Q: What does r²SCAN with spin–orbit coupling give for Sr2Zn3F10 (C2/m)?
A: The valence spin splitting is 0.00 meV, the valence spin splitting coefficient α is 0.00 eV Å, the conduction spin splitting is 0.00 meV and the conduction spin splitting coefficient α is 0.00 eV Å.

Q: What does r²SCAN with spin–orbit coupling give for Rb4OI2 (I4/mmm)?
A: The valence spin splitting is 0.00 meV, the valence spin splitting coefficient α is 0.00 eV Å, the conduction spin splitting is 0.00 meV and the conduction spin splitting coefficient α is 0.00 eV Å.

Task: estimate the r²SCAN with spin–orbit coupling result for CsZnAs (P-6m2).
Answer: valence spin splitting 0.00 meV and conduction spin splitting 0.00 meV

Q: What does r²SCAN with spin–orbit coupling give for NaCdPS4 (I-4)?
A: The valence spin splitting is 0.00 meV and the conduction spin splitting is 0.00 meV.